DFT results

Q: What does r2SCAN give for CoGe3Sc (Cmmm)?
A: The unscreened plasma energy of free electrons is 3.76 eV, the least unscreened plasma energy over polarisations is 2.70 eV, the lowest plasmon is 17.27 eV, the sunlight absorbed by an opaque piece is 50 %, the daylight through a 10 nm film is 21 % and the width of hyperbolic range is 0.00 eV.

Task: estimate the r2SCAN result for LaNi9Si2 (I41/amd).
Answer: unscreened plasma energy of free electrons 2.79 eV, least unscreened plasma energy over polarisations 2.18 eV, lowest plasmon 14.94 eV, plasmonic quality −ε1/ε2 at 633 nm 0.44, sunlight absorbed by an opaque piece 34 % and daylight through a 10 nm film 21 %

Task: estimate the r2SCAN result for Al9GaMg2 (P4/mmm).
Answer: unscreened plasma energy of free electrons 9.31 eV, least unscreened plasma energy over polarisations 8.61 eV, lowest plasmon 14.93 eV, plasmonic quality −ε1/ε2 at 633 nm 1.5, sunlight absorbed by an opaque piece 11 % and daylight through a 10 nm film 8 %

Q: What does r2SCAN give for InOSc3 (Imma)?
A: The unscreened plasma energy of free electrons is 2.04 eV, the least unscreened plasma energy over polarisations is 1.63 eV, the lowest plasmon is 9.09 eV, the sunlight absorbed by an opaque piece is 49 %, the daylight through a 10 nm film is 31 % and the width of hyperbolic range is 0.00 eV.

Task: estimate the r2SCAN result for AgPd2Sb2 (C2/m).
Answer: unscreened plasma energy of free electrons 5.03 eV, least unscreened plasma energy over polarisations 4.22 eV, lowest plasmon 13.24 eV, plasmonic quality −ε1/ε2 at 633 nm 0.75, sunlight absorbed by an opaque piece 33 % and daylight through a 10 nm film 29 %

Task: estimate the r2SCAN result for LaPtZn4 (Pmma).
Answer: unscreened plasma energy of free electrons 3.97 eV, least unscreened plasma energy over polarisations 3.30 eV, lowest plasmon 12.88 eV, plasmonic quality −ε1/ε2 at 633 nm 0.07, sunlight absorbed by an opaque piece 39 % and daylight through a 10 nm film 24 %

Task: estimate the r2SCAN result for Mg6NiPd5 (Cmmm).
Answer: unscreened plasma energy of free electrons 6.47 eV, least unscreened plasma energy over polarisations 5.79 eV, lowest plasmon 12.76 eV, plasmonic quality −ε1/ε2 at 633 nm 0.84, sunlight absorbed by an opaque piece 28 % and daylight through a 10 nm film 36 %

Q: What does r2SCAN give for B2Nb3Ru5 (P4/mbm)?
A: The unscreened plasma energy of free electrons is 2.72 eV, the least unscreened plasma energy over polarisations is 1.24 eV, the interband onset is 0.38 eV, the sunlight absorbed by an opaque piece is 43 %, the daylight through a 10 nm film is 11 % and the width of hyperbolic range is 0.30 eV.

Q: What does r2SCAN give for Fe2IrSi (F-43m)?
A: The unscreened plasma energy of free electrons is 5.06 eV, the lowest plasmon is 9.77 eV, the sunlight absorbed by an opaque piece is 44 %, the daylight through a 10 nm film is 18 % and the mean interband ε2 from 800 to 2500 nm is 18.

Task: estimate the r2SCAN result for Au3Pd2Sr3 (Cmcm).
Answer: unscreened plasma energy of free electrons 3.07 eV, least unscreened plasma energy over polarisations 2.66 eV, lowest plasmon 8.44 eV, plasmonic quality −ε1/ε2 at 633 nm 0.21, sunlight absorbed by an opaque piece 49 % and daylight through a 10 nm film 42 %

Q: What does r2SCAN+U give for BaO2Pu (R-3m)?
A: The unscreened plasma energy of free electrons is 3.33 eV, the plasmonic quality −ε1/ε2 at 633 nm is 0.35, the sunlight absorbed by an opaque piece is 55 %, the daylight through a 10 nm film is 69 % and the mean interband ε2 from 800 to 2500 nm is 14.

Task: estimate the r2SCAN result for InNbPd2 (P4/mmm).
Answer: unscreened plasma energy of free electrons 6.06 eV, least unscreened plasma energy over polarisations 5.92 eV, lowest plasmon 11.68 eV, plasmonic quality −ε1/ε2 at 633 nm 0.35, sunlight absorbed by an opaque piece 38 % and daylight through a 10 nm film 31 %

Task: estimate the r2SCAN+rVV10 result for La6S2SeTe3 (C2/m).
Answer: unscreened plasma energy of free electrons 2.39 eV, least unscreened plasma energy over polarisations 1.28 eV, lowest plasmon 11.04 eV, plasmonic quality −ε1/ε2 at 633 nm 0.26, sunlight absorbed by an opaque piece 51 % and daylight through a 10 nm film 73 %

Q: What does r2SCAN give for Rb2NaZnF6 (Fm-3m)?
A: The unscreened plasma energy of free electrons is 0.70 eV, the lowest plasmon is 0.61 eV, the width of clear window above plasmon is 0.24 eV, the sunlight absorbed by an opaque piece is 88 %, the daylight through a 10 nm film is 94 % and the mean interband ε2 from 800 to 2500 nm is 1.4.

Q: What does r2SCAN give for AgAlLa6 (I4/mmm)?
A: The unscreened plasma energy of free electrons is 2.95 eV, the least unscreened plasma energy over polarisations is 2.74 eV, the lowest plasmon is 10.96 eV, the plasmonic quality −ε1/ε2 at 633 nm is 0.53, the sunlight absorbed by an opaque piece is 31 % and the daylight through a 10 nm film is 19 %.

Q: What does r2SCAN give for AuCaPdSr (F-43m)?
A: The unscreened plasma energy of free electrons is 5.24 eV, the lowest plasmon is 7.40 eV, the plasmonic quality −ε1/ε2 at 633 nm is 0.46, the sunlight absorbed by an opaque piece is 40 %, the daylight through a 10 nm film is 34 % and the mean interband ε2 from 800 to 2500 nm is 7.7.

Task: estimate the r2SCAN result for Na15Sn4 (I-43d).
Answer: unscreened plasma energy of free electrons 0.98 eV, lowest plasmon 8.89 eV, sunlight absorbed by an opaque piece 52 %, daylight through a 10 nm film 31 % and mean interband ε2 from 800 to 2500 nm 14

Task: estimate the r2SCAN result for Ga3Pd4Sr2Y (P-4m2).
Answer: unscreened plasma energy of free electrons 3.59 eV, least unscreened plasma energy over polarisations 2.27 eV, lowest plasmon 12.02 eV, plasmonic quality −ε1/ε2 at 633 nm 0.68, sunlight absorbed by an opaque piece 39 % and daylight through a 10 nm film 37 %

Task: estimate the r2SCAN result for MgPd4Au3 (I4/mmm).
Answer: unscreened plasma energy of free electrons 4.96 eV, least unscreened plasma energy over polarisations 4.76 eV, plasmonic quality −ε1/ε2 at 633 nm 0.43, sunlight absorbed by an opaque piece 35 %, daylight through a 10 nm film 29 % and width of hyperbolic range 0.00 eV

Q: What does r2SCAN give for B4IrLa2Ru4 (Fmmm)?
A: The unscreened plasma energy of free electrons is 3.27 eV, the least unscreened plasma energy over polarisations is 2.83 eV, the lowest plasmon is 14.44 eV, the sunlight absorbed by an opaque piece is 47 %, the daylight through a 10 nm film is 29 % and the width of hyperbolic range is 0.00 eV.

Task: estimate the r2SCAN result for Mg2Cu3In (P63/mmc).
Answer: unscreened plasma energy of free electrons 5.53 eV, least unscreened plasma energy over polarisations 4.97 eV, lowest plasmon 12.11 eV, plasmonic quality −ε1/ε2 at 633 nm 0.53, sunlight absorbed by an opaque piece 28 % and daylight through a 10 nm film 18 %

Task: estimate the r2SCAN result for AgAu4Ga3La2 (P-4m2).
Answer: unscreened plasma energy of free electrons 4.19 eV, least unscreened plasma energy over polarisations 3.18 eV, lowest plasmon 11.21 eV, plasmonic quality −ε1/ε2 at 633 nm 0.57, sunlight absorbed by an opaque piece 37 % and daylight through a 10 nm film 34 %

Task: estimate the r2SCAN result for GeSb2Sc6Se3 (C2/m).
Answer: unscreened plasma energy of free electrons 3.67 eV, least unscreened plasma energy over polarisations 3.54 eV, lowest plasmon 17.10 eV, sunlight absorbed by an opaque piece 59 %, daylight through a 10 nm film 37 % and width of hyperbolic range 0.00 eV

Q: What does r2SCAN give for Al2BLaTc2 (P4/mmm)?
A: The unscreened plasma energy of free electrons is 3.26 eV, the least unscreened plasma energy over polarisations is 3.18 eV, the lowest plasmon is 15.57 eV, the plasmonic quality −ε1/ε2 at 633 nm is 0.25, the sunlight absorbed by an opaque piece is 47 % and the daylight through a 10 nm film is 41 %.

Task: estimate the r2SCAN result for Au4CuGa2La (R-3m).
Answer: unscreened plasma energy of free electrons 5.38 eV, least unscreened plasma energy over polarisations 3.15 eV, lowest plasmon 12.10 eV, plasmonic quality −ε1/ε2 at 633 nm 0.72, sunlight absorbed by an opaque piece 32 % and daylight through a 10 nm film 27 %

Q: What does r2SCAN give for Cu3Sn4 (R-3m)?
A: The unscreened plasma energy of free electrons is 7.36 eV, the least unscreened plasma energy over polarisations is 7.03 eV, the lowest plasmon is 14.00 eV, the plasmonic quality −ε1/ε2 at 633 nm is 1.0, the sunlight absorbed by an opaque piece is 21 % and the daylight through a 10 nm film is 16 %.

Q: What does r2SCAN give for LaCu2Al (R-3m)?
A: The unscreened plasma energy of free electrons is 4.61 eV, the least unscreened plasma energy over polarisations is 3.59 eV, the lowest plasmon is 12.25 eV, the plasmonic quality −ε1/ε2 at 633 nm is 0.75, the sunlight absorbed by an opaque piece is 38 % and the daylight through a 10 nm film is 38 %.

Task: estimate the r2SCAN result for SrCaAg2Zn2 (P-3m1).
Answer: unscreened plasma energy of free electrons 5.48 eV, least unscreened plasma energy over polarisations 3.16 eV, lowest plasmon 4.35 eV, width of clear window above plasmon 0.00 eV, plasmonic quality −ε1/ε2 at 633 nm 1.3 and sunlight absorbed by an opaque piece 26 %

Task: estimate the r2SCAN result for BaIrZn3 (P4/nmm).
Answer: unscreened plasma energy of free electrons 4.47 eV, lowest plasmon 12.17 eV, sunlight absorbed by an opaque piece 58 %, daylight through a 10 nm film 50 %, width of hyperbolic range 0.00 eV and mean interband ε2 from 800 to 2500 nm 4.8

Task: estimate the r2SCAN result for Ag4RuSc5 (P4/mmm).
Answer: unscreened plasma energy of free electrons 4.57 eV, lowest plasmon 11.38 eV, plasmonic quality −ε1/ε2 at 633 nm 0.11, sunlight absorbed by an opaque piece 43 %, daylight through a 10 nm film 43 % and width of hyperbolic range 0.00 eV

Q: What does r2SCAN give for Al3SiSr2 (R-3m)?
A: The unscreened plasma energy of free electrons is 4.42 eV, the least unscreened plasma energy over polarisations is 4.02 eV, the lowest plasmon is 13.04 eV, the plasmonic quality −ε1/ε2 at 633 nm is 0.39, the sunlight absorbed by an opaque piece is 37 % and the daylight through a 10 nm film is 23 %.

Q: What does r2SCAN+rVV10 give for Ba2La4O2Sb3 (I4/mmm)?
A: The unscreened plasma energy of free electrons is 2.38 eV, the least unscreened plasma energy over polarisations is 0.26 eV, the lowest plasmon is 10.93 eV, the sunlight absorbed by an opaque piece is 66 %, the daylight through a 10 nm film is 56 % and the width of hyperbolic range is 0.05 eV.